Relaxed structures from a DFT study of a neutral Si atom on As's site in clean GaAs(001)-β2(2×4)

They can include metastable forms and reference structures, such as a clean host or a free molecule. Learned potentials proposed many of the starting structures, and made any amorphous part.

A slab (As87Ga76H24Si, net moment 1 μB), relaxed in r2SCAN+rVV10 with the first 56 atoms held:
188
Lattice="15.9741 0 0 0 15.9741 0 0 0 27.5" pbc="T T F"
H 0.833 0 6
H 3.16 0 6
H 7.154 0 6
H 8.82 0 6
H 11.147 0 6
H 15.141 0 6
H 3.16 3.994 6
H 4.827 3.994 6
H 7.154 3.994 6
H 11.147 3.994 6
H 12.814 3.994 6
H 15.141 3.994 6
H 0.833 7.987 6
H 3.16 7.987 6
H 7.154 7.987 6
H 8.82 7.987 6
H 11.147 7.987 6
H 15.141 7.987 6
H 3.16 11.981 6
H 4.827 11.981 6
H 7.154 11.981 6
H 11.147 11.981 6
H 12.814 11.981 6
H 15.141 11.981 6
As 1.997 0 6.994
As 5.99 0 6.994
As 9.984 0 6.994
As 13.977 0 6.994
As 1.997 3.994 6.994
As 5.99 3.994 6.994
As 9.984 3.994 6.994
As 13.977 3.994 6.994
As 1.997 7.987 6.994
As 5.99 7.987 6.994
As 9.984 7.987 6.994
As 13.977 7.987 6.994
As 1.997 11.981 6.994
As 5.99 11.981 6.994
As 9.984 11.981 6.994
As 13.977 11.981 6.994
Ga 1.997 1.997 8.406
Ga 5.99 1.997 8.406
Ga 9.984 1.997 8.406
Ga 13.977 1.997 8.406
Ga 1.997 5.99 8.406
Ga 5.99 5.99 8.406
Ga 9.984 5.99 8.406
Ga 13.977 5.99 8.406
Ga 1.997 9.984 8.406
Ga 5.99 9.984 8.406
Ga 9.984 9.984 8.406
Ga 13.977 9.984 8.406
Ga 1.997 13.977 8.406
Ga 5.99 13.977 8.406
Ga 9.984 13.977 8.406
Ga 13.977 13.977 8.406
As 0.02 2.021 9.822
As 4.008 1.957 9.829
As 8.013 2.025 9.83
As 12 1.953 9.823
As 0.02 5.964 9.811
As 4.016 6.032 9.809
As 8.004 5.959 9.809
As 11.999 6.036 9.812
As 4.008 9.943 9.829
As 12 9.939 9.823
As 0.02 10.007 9.822
As 8.013 10.011 9.83
As 8.004 13.947 9.809
As 0.02 13.951 9.81
As 4.016 14.019 9.809
As 11.998 14.023 9.812
Ga 0.101 3.999 11.24
Ga 4.038 4.009 11.187
Ga 12.037 4.001 11.175
Ga 0.049 7.979 11.221
Ga 8.049 7.971 11.215
Ga 0.101 11.986 11.238
Ga 4.039 11.995 11.186
Ga 12.035 11.987 11.174
Ga 0.05 15.966 11.219
Ga 8.048 15.958 11.215
Ga 8.102 4.007 11.254
Ga 4.093 7.973 11.281
Ga 12.089 7.981 11.288
Ga 8.102 11.994 11.252
Ga 4.093 15.961 11.28
Ga 12.088 15.968 11.287
As 2.076 4.027 12.643
As 6.055 3.993 12.591
As 10.093 4.027 12.647
As 14.04 4.012 12.586
As 2.076 12.014 12.641
As 6.056 11.979 12.59
As 10.091 12.01 12.647
As 14.041 12.001 12.583
As 2.059 7.954 12.653
As 6.086 7.982 12.681
As 10.048 7.953 12.657
As 14.072 7.968 12.7
As 2.059 15.941 12.651
As 10.047 15.941 12.657
As 6.086 15.971 12.681
As 14.072 15.954 12.698
Ga 2.097 2.011 13.99
Ga 6.068 2.03 14.044
Ga 10.031 2.012 13.997
Ga 14.054 2.043 14.018
Ga 6.066 5.952 14.044
Ga 2.097 9.999 13.99
Ga 6.068 10.015 14.043
Ga 10.029 9.995 14
Ga 14.052 10.035 14.016
Ga 6.066 13.939 14.041
Ga 14.052 5.938 14.094
Ga 2.005 5.974 14.133
Ga 10.129 5.972 14.138
Ga 14.053 13.926 14.092
Ga 2.004 13.96 14.13
Ga 10.126 13.958 14.134
As 0.119 2.047 15.369
As 4.066 2.045 15.436
As 12.016 2.026 15.367
As 8.063 2.06 15.45
As 0.117 10.038 15.367
As 4.068 10.035 15.435
As 12.015 10.024 15.366
As 4.065 5.937 15.457
As 8.067 5.927 15.463
As 8.06 10.031 15.454
As 4.064 13.924 15.452
As 8.065 13.909 15.457
As 0.005 5.955 15.606
As 12.13 5.961 15.609
As 0.005 13.943 15.604
As 12.128 13.947 15.605
Ga 4.054 0.002 16.746
Ga 4.059 7.992 16.746
Ga 8.077 15.972 16.738
Ga 12.304 0.116 16.833
Ga 15.807 0.123 16.822
Ga 8.073 7.977 16.764
Ga 12.3 8.116 16.83
Ga 15.804 8.113 16.817
Ga 12.226 3.861 16.966
Ga 15.894 3.871 16.983
Ga 4.115 3.985 16.958
Ga 8.014 3.996 16.984
Ga 12.216 11.857 16.974
Ga 15.89 11.861 16.982
Ga 4.117 11.976 16.956
Ga 8.013 11.969 16.974
As 1.965 0.016 18.094
As 6.067 0 18.079
As 10.166 0.002 18.091
As 1.963 8.008 18.082
As 6.056 7.976 18.106
As 10.178 7.982 18.095
As 14.059 0.707 18.439
As 2.077 3.979 18.397
As 10.08 3.958 18.392
As 14.058 8.698 18.436
As 2.077 11.973 18.394
As 10.061 11.962 18.401
As 14.055 3.232 18.495
As 6.052 3.98 18.515
As 14.051 11.223 18.496
As 6.058 11.97 18.509
Ga 2.623 6.136 19.443
Ga 2.661 14.119 19.441
Ga 9.47 14.108 19.442
Ga 9.464 1.84 19.472
Ga 2.679 1.854 19.474
Ga 9.596 6.085 19.493
Ga 2.666 9.847 19.466
Ga 9.478 9.832 19.476
Ga 6.064 1.773 19.745
Ga 6.063 14.182 19.727
Ga 5.981 6.166 19.771
Ga 6.043 9.768 19.759
Si 7.958 6.91 20.987
As 4.117 14.704 21.237
As 8.012 14.702 21.235
As 4.126 1.237 21.262
As 8.008 1.236 21.257
As 4.037 6.724 21.265
As 4.096 9.231 21.27
As 8.006 9.301 21.274

A slab (As87Ga76H24Si, net moment 1 μB), relaxed in r2SCAN+rVV10 with the first 56 atoms held:
188
Lattice="15.9741 0 0 0 15.9741 0 0 0 27.5" pbc="T T F"
H 0.833 0 6
H 3.16 0 6
H 7.154 0 6
H 8.82 0 6
H 11.147 0 6
H 15.141 0 6
H 3.16 3.994 6
H 4.827 3.994 6
H 7.154 3.994 6
H 11.147 3.994 6
H 12.814 3.994 6
H 15.141 3.994 6
H 0.833 7.987 6
H 3.16 7.987 6
H 7.154 7.987 6
H 8.82 7.987 6
H 11.147 7.987 6
H 15.141 7.987 6
H 3.16 11.981 6
H 4.827 11.981 6
H 7.154 11.981 6
H 11.147 11.981 6
H 12.814 11.981 6
H 15.141 11.981 6
As 1.997 0 6.994
As 5.99 0 6.994
As 9.984 0 6.994
As 13.977 0 6.994
As 1.997 3.994 6.994
As 5.99 3.994 6.994
As 9.984 3.994 6.994
As 13.977 3.994 6.994
As 1.997 7.987 6.994
As 5.99 7.987 6.994
As 9.984 7.987 6.994
As 13.977 7.987 6.994
As 1.997 11.981 6.994
As 5.99 11.981 6.994
As 9.984 11.981 6.994
As 13.977 11.981 6.994
Ga 1.997 1.997 8.406
Ga 5.99 1.997 8.406
Ga 9.984 1.997 8.406
Ga 13.977 1.997 8.406
Ga 1.997 5.99 8.406
Ga 5.99 5.99 8.406
Ga 9.984 5.99 8.406
Ga 13.977 5.99 8.406
Ga 1.997 9.984 8.406
Ga 5.99 9.984 8.406
Ga 9.984 9.984 8.406
Ga 13.977 9.984 8.406
Ga 1.997 13.977 8.406
Ga 5.99 13.977 8.406
Ga 9.984 13.977 8.406
Ga 13.977 13.977 8.406
As 0.02 2.02 9.82
As 4.008 1.957 9.83
As 8.013 2.024 9.83
As 12 1.953 9.823
As 0.02 5.964 9.811
As 4.016 6.033 9.809
As 8.004 5.96 9.809
As 11.999 6.037 9.812
As 4.008 9.944 9.829
As 12 9.94 9.823
As 0.02 10.007 9.822
As 8.013 10.011 9.83
As 8.004 13.946 9.809
As 0.02 13.95 9.811
As 4.016 14.019 9.809
As 11.999 14.023 9.812
Ga 0.101 3.998 11.238
Ga 4.039 4.009 11.186
Ga 12.035 4.001 11.175
Ga 0.049 7.979 11.221
Ga 8.049 7.972 11.215
Ga 0.101 11.985 11.24
Ga 4.039 11.995 11.186
Ga 12.037 11.988 11.174
Ga 0.05 15.966 11.219
Ga 8.049 15.958 11.215
Ga 8.102 4.007 11.253
Ga 4.093 7.974 11.28
Ga 12.089 7.981 11.288
Ga 8.102 11.993 11.254
Ga 4.093 15.96 11.281
Ga 12.088 15.968 11.287
As 2.075 4.025 12.641
As 6.055 3.994 12.59
As 10.092 4.029 12.647
As 14.041 4.01 12.583
As 2.076 12.012 12.643
As 6.055 11.979 12.591
As 10.093 12.012 12.646
As 14.041 11.999 12.586
As 2.059 7.954 12.652
As 6.086 7.984 12.681
As 10.049 7.954 12.657
As 14.072 7.968 12.7
As 2.059 15.941 12.651
As 10.048 15.94 12.656
As 6.086 15.969 12.681
As 14.072 15.957 12.698
Ga 2.097 2.01 13.991
Ga 6.065 2.03 14.041
Ga 10.032 2.012 13.995
Ga 14.052 2.045 14.02
Ga 6.069 5.953 14.043
Ga 2.099 9.997 13.993
Ga 6.066 10.017 14.045
Ga 10.034 9.998 13.999
Ga 14.051 10.032 14.021
Ga 6.068 13.938 14.044
Ga 14.053 5.935 14.09
Ga 2.004 5.972 14.129
Ga 10.123 5.975 14.139
Ga 14.055 13.928 14.09
Ga 2.004 13.96 14.13
Ga 10.125 13.958 14.136
As 0.118 2.045 15.369
As 4.067 2.043 15.437
As 12.013 2.032 15.37
As 8.062 2.059 15.441
As 4.066 5.932 15.45
As 0.119 10.034 15.369
As 4.068 10.031 15.442
As 8.063 10.042 15.448
As 12.015 10.017 15.374
As 8.064 5.938 15.469
As 4.064 13.923 15.452
As 8.067 13.908 15.465
As 0.004 5.952 15.602
As 12.129 5.956 15.603
As 0.006 13.941 15.605
As 12.131 13.951 15.601
Ga 4.054 -0.001 16.747
Ga 8.077 0.003 16.738
Ga 4.057 7.982 16.746
Ga 12.303 0.121 16.832
Ga 15.807 0.121 16.823
Ga 8.072 7.998 16.764
Ga 12.3 8.098 16.832
Ga 15.805 8.107 16.817
Ga 12.215 3.866 16.974
Ga 15.89 3.87 16.982
Ga 4.117 3.985 16.955
Ga 8.013 3.992 16.973
Ga 12.229 11.863 16.965
Ga 15.895 11.859 16.983
Ga 4.115 11.976 16.958
Ga 8.015 11.965 16.985
As 1.964 0.01 18.095
As 6.067 0.002 18.079
As 10.165 0.024 18.09
As 1.963 7.993 18.083
As 6.055 7.999 18.104
As 10.174 8.02 18.096
As 14.058 0.708 18.439
As 2.077 3.974 18.394
As 10.06 3.984 18.4
As 14.058 8.693 18.435
As 2.078 11.966 18.398
As 10.083 11.99 18.393
As 14.051 3.233 18.496
As 6.058 3.982 18.509
As 14.054 11.219 18.494
As 6.053 11.971 18.515
Ga 2.648 6.122 19.437
Ga 9.494 6.137 19.447
Ga 2.661 14.114 19.444
Ga 9.483 14.129 19.443
Ga 2.679 1.85 19.47
Ga 9.453 1.862 19.471
Ga 2.646 9.833 19.473
Ga 9.582 9.888 19.53
Ga 6.064 1.776 19.744
Ga 6.045 6.189 19.741
Ga 6.066 14.186 19.728
Ga 5.988 9.79 19.785
Si 7.957 9.036 21.014
As 4.089 6.711 21.245
As 4.119 14.706 21.238
As 8.017 14.708 21.234
As 4.125 1.239 21.26
As 8.005 1.242 21.259
As 8.013 6.64 21.251
As 4.051 9.218 21.288

A slab (As87Ga76H24Si, net moment 1 μB), relaxed in r2SCAN+rVV10 with the first 56 atoms held:
188
Lattice="15.9741 0 0 0 15.9741 0 0 0 27.5" pbc="T T F"
H 0.833 0 6
H 3.16 0 6
H 7.154 0 6
H 8.82 0 6
H 11.147 0 6
H 15.141 0 6
H 3.16 3.994 6
H 4.827 3.994 6
H 7.154 3.994 6
H 11.147 3.994 6
H 12.814 3.994 6
H 15.141 3.994 6
H 0.833 7.987 6
H 3.16 7.987 6
H 7.154 7.987 6
H 8.82 7.987 6
H 11.147 7.987 6
H 15.141 7.987 6
H 3.16 11.981 6
H 4.827 11.981 6
H 7.154 11.981 6
H 11.147 11.981 6
H 12.814 11.981 6
H 15.141 11.981 6
As 1.997 0 6.994
As 5.99 0 6.994
As 9.984 0 6.994
As 13.977 0 6.994
As 1.997 3.994 6.994
As 5.99 3.994 6.994
As 9.984 3.994 6.994
As 13.977 3.994 6.994
As 1.997 7.987 6.994
As 5.99 7.987 6.994
As 9.984 7.987 6.994
As 13.977 7.987 6.994
As 1.997 11.981 6.994
As 5.99 11.981 6.994
As 9.984 11.981 6.994
As 13.977 11.981 6.994
Ga 1.997 1.997 8.406
Ga 5.99 1.997 8.406
Ga 9.984 1.997 8.406
Ga 13.977 1.997 8.406
Ga 1.997 5.99 8.406
Ga 5.99 5.99 8.406
Ga 9.984 5.99 8.406
Ga 13.977 5.99 8.406
Ga 1.997 9.984 8.406
Ga 5.99 9.984 8.406
Ga 9.984 9.984 8.406
Ga 13.977 9.984 8.406
Ga 1.997 13.977 8.406
Ga 5.99 13.977 8.406
Ga 9.984 13.977 8.406
Ga 13.977 13.977 8.406
As 0.02 2.018 9.821
As 4.008 1.957 9.829
As 8.013 2.024 9.83
As 12 1.951 9.822
As 0.02 5.964 9.811
As 4.015 6.033 9.808
As 8.004 5.96 9.808
As 11.999 6.037 9.81
As 4.008 9.943 9.829
As 12.001 9.94 9.822
As 0.019 10.008 9.821
As 8.013 10.011 9.829
As 8.003 13.947 9.809
As 0.021 13.953 9.811
As 4.016 14.019 9.809
As 11.999 14.025 9.811
Ga 0.099 3.998 11.238
Ga 4.037 4.01 11.186
Ga 12.036 4 11.171
Ga 0.049 7.98 11.222
Ga 8.046 7.971 11.216
Ga 0.1 11.985 11.24
Ga 4.038 11.994 11.187
Ga 12.036 11.988 11.172
Ga 0.05 15.966 11.225
Ga 8.047 15.958 11.216
Ga 8.1 4.008 11.253
Ga 4.093 7.974 11.282
Ga 12.088 7.982 11.286
Ga 8.099 11.993 11.254
Ga 4.092 15.96 11.28
Ga 12.087 15.968 11.288
As 2.074 4.026 12.64
As 6.053 3.995 12.59
As 10.094 4.026 12.641
As 14.039 4.01 12.583
As 2.076 12.013 12.644
As 6.053 11.978 12.592
As 10.092 12.013 12.643
As 14.039 12.003 12.583
As 2.058 7.955 12.652
As 6.084 7.984 12.683
As 10.049 7.954 12.653
As 14.07 7.969 12.699
As 2.06 15.941 12.656
As 10.047 15.94 12.656
As 6.084 15.97 12.681
As 14.07 15.956 12.701
Ga 2.098 2.014 13.994
Ga 6.064 2.031 14.041
Ga 10.031 2.014 13.993
Ga 14.05 2.046 14.021
Ga 6.065 5.954 14.048
Ga 2.1 9.996 13.996
Ga 10.029 9.997 13.996
Ga 14.051 10.037 14.016
Ga 6.065 13.938 14.043
Ga 14.051 5.936 14.089
Ga 2.004 5.973 14.13
Ga 10.125 5.973 14.131
Ga 6.064 10.015 14.051
Ga 14.052 13.926 14.095
Ga 2.007 13.958 14.134
Ga 10.124 13.957 14.134
As 0.118 2.047 15.369
As 4.068 2.049 15.441
As 12.011 2.032 15.37
As 8.061 2.059 15.44
As 0.115 10.038 15.365
As 4.065 10.02 15.446
As 8.065 10.032 15.444
As 12.014 10.023 15.366
As 4.058 5.943 15.453
As 8.071 5.935 15.454
As 4.066 13.917 15.46
As 8.064 13.908 15.459
As 0.002 5.956 15.601
As 12.128 5.961 15.602
As 0.005 13.943 15.606
As 12.125 13.948 15.607
Ga 4.053 0.001 16.744
Ga 8.078 0.001 16.733
Ga 12.3 0.12 16.834
Ga 15.806 0.124 16.823
Ga 4.106 7.979 16.792
Ga 8.024 7.982 16.781
Ga 12.315 8.11 16.825
Ga 15.792 8.113 16.814
Ga 12.218 3.871 16.97
Ga 15.888 3.874 16.979
Ga 4.122 3.997 16.957
Ga 8.01 3.997 16.966
Ga 12.216 11.856 16.974
Ga 15.891 11.86 16.983
Ga 4.128 11.964 16.965
Ga 8.005 11.965 16.974
As 1.964 0.014 18.094
As 6.068 0.006 18.072
As 10.162 0.014 18.091
As 1.951 8.007 18.057
Si 6.068 8.013 18.094
As 10.176 8.007 18.055
As 14.057 0.71 18.439
As 2.077 3.978 18.393
As 10.059 3.978 18.395
As 14.057 8.7 18.438
As 2.08 11.969 18.397
As 10.057 11.969 18.399
As 14.05 3.235 18.495
As 6.064 4.002 18.52
As 14.051 11.225 18.497
As 6.065 11.952 18.532
Ga 2.617 6.143 19.411
Ga 9.514 6.144 19.41
Ga 2.662 14.117 19.442
Ga 9.47 14.117 19.443
Ga 2.678 1.854 19.471
Ga 9.454 1.854 19.471
Ga 2.653 9.83 19.453
Ga 9.48 9.83 19.454
Ga 6.067 1.777 19.738
Ga 6.068 14.187 19.717
Ga 6.062 6.223 19.755
Ga 6.067 9.727 19.787
As 4.082 6.745 21.205
As 8.047 6.745 21.203
As 4.122 14.709 21.232
As 8.011 14.71 21.235
As 4.129 1.242 21.257
As 8.005 1.242 21.259
As 4.084 9.218 21.261
As 8.05 9.218 21.263

A slab (As87Ga76H24Si, net moment 1 μB), relaxed in r2SCAN+rVV10 with the first 56 atoms held:
188
Lattice="15.9741 0 0 0 15.9741 0 0 0 27.5" pbc="T T F"
H 0.833 0 6
H 3.16 0 6
H 7.154 0 6
H 8.82 0 6
H 11.147 0 6
H 15.141 0 6
H 3.16 3.994 6
H 4.827 3.994 6
H 7.154 3.994 6
H 11.147 3.994 6
H 12.814 3.994 6
H 15.141 3.994 6
H 0.833 7.987 6
H 3.16 7.987 6
H 7.154 7.987 6
H 8.82 7.987 6
H 11.147 7.987 6
H 15.141 7.987 6
H 3.16 11.981 6
H 4.827 11.981 6
H 7.154 11.981 6
H 11.147 11.981 6
H 12.814 11.981 6
H 15.141 11.981 6
As 1.997 0 6.994
As 5.99 0 6.994
As 9.984 0 6.994
As 13.977 0 6.994
As 1.997 3.994 6.994
As 5.99 3.994 6.994
As 9.984 3.994 6.994
As 13.977 3.994 6.994
As 1.997 7.987 6.994
As 5.99 7.987 6.994
As 9.984 7.987 6.994
As 13.977 7.987 6.994
As 1.997 11.981 6.994
As 5.99 11.981 6.994
As 9.984 11.981 6.994
As 13.977 11.981 6.994
Ga 1.997 1.997 8.406
Ga 5.99 1.997 8.406
Ga 9.984 1.997 8.406
Ga 13.977 1.997 8.406
Ga 1.997 5.99 8.406
Ga 5.99 5.99 8.406
Ga 9.984 5.99 8.406
Ga 13.977 5.99 8.406
Ga 1.997 9.984 8.406
Ga 5.99 9.984 8.406
Ga 9.984 9.984 8.406
Ga 13.977 9.984 8.406
Ga 1.997 13.977 8.406
Ga 5.99 13.977 8.406
Ga 9.984 13.977 8.406
Ga 13.977 13.977 8.406
As 0.019 2.019 9.821
As 4.008 1.956 9.827
As 8.013 2.024 9.828
As 12.001 1.953 9.824
As 0.019 5.965 9.812
As 4.016 6.031 9.807
As 8.004 5.96 9.808
As 11.999 6.036 9.813
As 4.008 9.943 9.828
As 12.001 9.939 9.824
As 0.019 10.008 9.822
As 8.014 10.01 9.829
As 8.005 13.947 9.808
As 0.019 13.955 9.812
As 4.016 14.023 9.806
As 11.999 14.024 9.814
Ga 0.099 3.997 11.238
Ga 4.044 4.007 11.183
Ga 12.032 4.001 11.177
Ga 0.05 7.98 11.221
Ga 8.049 7.97 11.217
Ga 0.1 11.988 11.237
Ga 4.047 11.998 11.179
Ga 12.031 11.987 11.175
Ga 0.044 15.968 11.227
Ga 8.046 15.96 11.214
Ga 8.1 4.006 11.251
Ga 4.101 7.972 11.277
Ga 12.08 7.981 11.29
Ga 8.101 11.993 11.251
Ga 4.094 15.962 11.28
Ga 12.086 15.969 11.29
As 2.078 4.021 12.634
As 6.055 3.995 12.589
As 10.088 4.024 12.646
As 14.04 4.01 12.585
As 2.064 7.952 12.647
As 2.08 12.025 12.63
As 6.056 11.978 12.59
As 10.09 12.012 12.648
As 14.039 12.003 12.586
As 10.046 7.95 12.663
As 6.087 7.982 12.683
As 14.069 7.968 12.701
As 2.058 15.946 12.652
As 10.045 15.943 12.656
As 6.085 15.971 12.681
As 14.066 15.957 12.709
Ga 2.099 2.014 13.996
Ga 6.068 2.032 14.042
Ga 10.025 2.011 14
Ga 14.041 2.049 14.031
Ga 6.081 5.952 14.048
Ga 2.128 10.005 13.967
Ga 6.082 10.016 14.047
Ga 10.011 9.996 14.004
Ga 14.044 10.033 14.016
Ga 6.071 13.939 14.04
Ga 14.043 5.937 14.091
Ga 2.024 5.964 14.119
Ga 10.106 5.963 14.146
Ga 14.043 13.924 14.102
Ga 2.013 13.966 14.127
Ga 10.114 13.963 14.135
As 0.139 10.066 15.335
As 4.068 2.048 15.437
As 12.003 2.039 15.38
As 0.115 2.053 15.37
As 8.058 2.062 15.448
As 4.075 10.033 15.435
As 12.009 10.036 15.368
As 4.071 5.934 15.452
As 8.059 5.947 15.482
As 8.058 10.017 15.466
As 4.068 13.925 15.453
As 8.061 13.909 15.466
As 0.014 5.926 15.586
As 12.127 5.936 15.601
As 0.008 13.958 15.601
As 12.115 13.954 15.613
Ga 4.058 0.004 16.746
Ga 8.074 0.003 16.739
Ga 4.08 7.987 16.741
Ga 0.012 8.092 16.739
Ga 12.285 0.126 16.839
Ga 15.806 0.134 16.829
Ga 8.14 7.985 16.836
Ga 12.057 8.074 16.82
Ga 12.166 3.861 17.011
Ga 15.889 3.861 17.002
Ga 4.127 3.987 16.961
Ga 8.02 3.997 16.982
Ga 12.105 11.874 16.996
Ga 15.961 11.884 16.972
Ga 4.137 11.976 16.955
Ga 8.017 11.962 16.978
As 1.966 0.02 18.091
As 6.064 0.004 18.083
As 10.155 0.019 18.099
As 2.011 8 18.117
As 6.064 7.988 18.086
As 14.057 8.832 18.066
Si 10.155 7.998 18.177
As 14.051 0.709 18.439
As 2.081 3.975 18.396
As 10.033 3.986 18.446
As 14.054 11.24 18.424
As 2.099 11.976 18.403
As 14.038 3.233 18.504
As 6.059 3.991 18.515
As 6.062 11.963 18.517
As 10.02 11.96 18.462
Ga 2.661 14.133 19.448
Ga 9.459 14.129 19.444
Ga 2.678 1.854 19.479
Ga 9.44 1.855 19.473
Ga 2.664 6.106 19.463
Ga 9.482 6.167 19.475
Ga 9.461 9.789 19.512
Ga 2.684 9.857 19.493
Ga 6.06 1.784 19.745
Ga 6.058 6.206 19.746
Ga 6.061 14.181 19.726
Ga 6.058 9.751 19.763
As 4.115 14.708 21.243
As 8.001 14.709 21.24
As 4.122 1.241 21.266
As 7.993 1.24 21.263
As 4.094 6.718 21.259
As 7.976 6.705 21.268
As 4.103 9.227 21.285
As 7.964 9.234 21.297

A slab (As87Ga76H24Si, net moment 1 μB), relaxed in r2SCAN+rVV10 with the first 56 atoms held:
188
Lattice="15.9741 0 0 0 15.9741 0 0 0 27.5" pbc="T T F"
H 0.833 0 6
H 3.16 0 6
H 7.154 0 6
H 8.82 0 6
H 11.147 0 6
H 15.141 0 6
H 3.16 3.994 6
H 4.827 3.994 6
H 7.154 3.994 6
H 11.147 3.994 6
H 12.814 3.994 6
H 15.141 3.994 6
H 0.833 7.987 6
H 3.16 7.987 6
H 7.154 7.987 6
H 8.82 7.987 6
H 11.147 7.987 6
H 15.141 7.987 6
H 3.16 11.981 6
H 4.827 11.981 6
H 7.154 11.981 6
H 11.147 11.981 6
H 12.814 11.981 6
H 15.141 11.981 6
As 1.997 0 6.994
As 5.99 0 6.994
As 9.984 0 6.994
As 13.977 0 6.994
As 1.997 3.994 6.994
As 5.99 3.994 6.994
As 9.984 3.994 6.994
As 13.977 3.994 6.994
As 1.997 7.987 6.994
As 5.99 7.987 6.994
As 9.984 7.987 6.994
As 13.977 7.987 6.994
As 1.997 11.981 6.994
As 5.99 11.981 6.994
As 9.984 11.981 6.994
As 13.977 11.981 6.994
Ga 1.997 1.997 8.406
Ga 5.99 1.997 8.406
Ga 9.984 1.997 8.406
Ga 13.977 1.997 8.406
Ga 1.997 5.99 8.406
Ga 5.99 5.99 8.406
Ga 9.984 5.99 8.406
Ga 13.977 5.99 8.406
Ga 1.997 9.984 8.406
Ga 5.99 9.984 8.406
Ga 9.984 9.984 8.406
Ga 13.977 9.984 8.406
Ga 1.997 13.977 8.406
Ga 5.99 13.977 8.406
Ga 9.984 13.977 8.406
Ga 13.977 13.977 8.406
As 0.017 2.017 9.817
As 4.007 1.955 9.825
As 8.012 2.023 9.825
As 12 1.953 9.82
As 0.019 5.97 9.809
As 4.015 6.03 9.806
As 8.004 5.964 9.806
As 11.999 6.035 9.811
As 4.008 9.944 9.826
As 12 9.939 9.822
As 0.019 10.003 9.82
As 8.013 10.007 9.827
As 0.019 13.957 9.809
As 4.015 14.018 9.805
As 8.005 13.952 9.807
As 12 14.019 9.811
Ga 0.088 4 11.237
Ga 4.035 4.007 11.186
Ga 12.028 4.001 11.178
Ga 0.04 7.98 11.23
Ga 8.048 7.971 11.223
Ga 0.087 11.984 11.238
Ga 4.037 11.995 11.185
Ga 12.028 11.983 11.18
Ga 0.041 15.97 11.228
Ga 8.043 15.961 11.218
Ga 8.094 4.009 11.251
Ga 4.089 7.972 11.278
Ga 12.077 7.98 11.292
Ga 8.092 11.991 11.252
Ga 4.086 15.96 11.279
Ga 12.081 15.969 11.287
As 2.067 4.024 12.631
As 6.048 3.993 12.585
As 10.083 4.031 12.643
As 14.033 4.01 12.584
As 2.055 7.954 12.649
As 2.069 12.017 12.63
As 6.049 11.977 12.587
As 10.084 12.009 12.644
As 14.032 11.998 12.588
As 2.053 15.943 12.649
As 6.08 7.982 12.678
As 10.044 7.954 12.664
As 14.061 7.968 12.704
As 10.043 15.943 12.651
As 6.078 15.97 12.675
As 14.061 15.956 12.7
Ga 2.09 2.014 13.992
Ga 6.061 2.03 14.039
Ga 10.022 2.014 13.993
Ga 14.038 2.047 14.026
Ga 6.07 5.952 14.044
Ga 2.098 10.003 13.984
Ga 6.069 10.014 14.047
Ga 10.017 9.997 14.016
Ga 14.035 10.03 14.033
Ga 6.063 13.938 14.039
Ga 14.037 5.934 14.101
Ga 2.004 5.969 14.127
Ga 14.039 13.925 14.099
Ga 1.999 13.961 14.128
Ga 10.116 13.96 14.134
Ga 10.113 5.972 14.154
As 0.11 2.049 15.365
As 4.06 2.047 15.43
As 12 2.039 15.369
As 8.054 2.059 15.436
As 4.061 5.933 15.445
As 0.118 10.047 15.354
As 4.064 10.032 15.429
As 12.004 10.024 15.383
As 4.059 13.921 15.446
As 8.052 5.946 15.469
As 8.05 10.021 15.455
As 8.058 13.909 15.454
As 0.001 5.947 15.595
As 12.121 5.963 15.614
As -0.001 13.946 15.599
As 12.114 13.947 15.604
Ga 4.048 0.001 16.739
Ga 8.07 0.002 16.73
Ga 4.061 7.987 16.74
Ga 12.281 0.121 16.826
Ga 15.803 0.125 16.819
Ga 8.145 7.986 16.823
Ga 15.848 8.107 16.793
Ga 12.213 8.106 16.883
Ga 12.167 3.871 16.989
Ga 15.888 3.871 16.987
Ga 4.117 3.987 16.956
Ga 8.015 3.995 16.969
Ga 12.167 11.864 16.995
Ga 15.899 11.867 16.98
Ga 4.12 11.973 16.954
Ga 8.019 11.965 16.972
As 1.959 0.013 18.085
As 6.059 0.002 18.07
As 10.152 0.015 18.087
As 1.976 7.997 18.08
As 6.064 7.988 18.064
Si 10.188 8.006 18.116
As 14.045 0.71 18.424
As 2.075 3.98 18.39
As 10.034 3.983 18.421
As 14.076 8.726 18.354
As 2.079 11.965 18.389
As 10.036 11.965 18.429
As 14.034 3.232 18.483
As 6.056 3.989 18.501
As 14.047 11.229 18.475
As 6.058 11.963 18.501
Ga 2.659 6.127 19.439
Ga 9.503 6.179 19.423
Ga 2.654 14.115 19.434
Ga 9.457 14.118 19.429
Ga 2.671 1.854 19.465
Ga 9.437 1.854 19.457
Ga 2.675 9.838 19.466
Ga 9.477 9.791 19.464
Ga 6.055 1.781 19.731
Ga 6.063 6.207 19.727
Ga 6.061 9.751 19.744
Ga 6.056 14.178 19.714
As 7.991 1.239 21.246
As 4.102 6.718 21.236
As 8 6.707 21.222
As 4.109 14.705 21.227
As 7.999 14.708 21.223
As 4.117 1.238 21.251
As 4.108 9.226 21.259
As 7.984 9.237 21.255
